Calculated properties

* Bi2Hg3S2Cl8 (space group C2/m), mobile holes (h⁺): r2SCAN with spin–orbit coupling Seebeck coefficient S at T = 900 K and doping concentration 1e+18 cm⁻³ 766 μV/K, Seebeck coefficient S at T = 900 K and doping concentration 1e+19 cm⁻³ 568 μV/K, Seebeck coefficient S at T = 900 K and doping concentration 1e+20 cm⁻³ 370 μV/K, Seebeck coefficient S at T = 900 K and doping concentration 1e+21 cm⁻³ 173 μV/K
* K3ScSi2O7 (space group P63/mmc), electrons: r2SCAN with spin–orbit coupling Seebeck coefficient S at T = 900 K and doping concentration 1e+18 cm⁻³ -577 μV/K, Seebeck coefficient S at T = 900 K and doping concentration 1e+19 cm⁻³ -380 μV/K, Seebeck coefficient S at T = 900 K and doping concentration 1e+20 cm⁻³ -191 μV/K, Seebeck coefficient S at T = 900 K and doping concentration 1e+21 cm⁻³ -53 μV/K
* rosiaite-type lead metaantimonate, CB electrons: r2SCAN with spin–orbit coupling Seebeck coefficient S at T = 900 K and doping concentration 1e+18 cm⁻³ -528 μV/K, Seebeck coefficient S at T = 900 K and doping concentration 1e+19 cm⁻³ -332 μV/K, Seebeck coefficient S at T = 900 K and doping concentration 1e+20 cm⁻³ -153 μV/K
* Sn3As2S6 (space group P-3), CB electrons: HSE06 with spin–orbit coupling Seebeck coefficient S at T = 900 K and doping concentration 1e+18 cm⁻³ -134 μV/K, Seebeck coefficient S at T = 900 K and doping concentration 1e+19 cm⁻³ -541 μV/K, Seebeck coefficient S at T = 900 K and doping concentration 1e+20 cm⁻³ -368 μV/K, Seebeck coefficient S at T = 900 K and doping concentration 1e+21 cm⁻³ -176 μV/K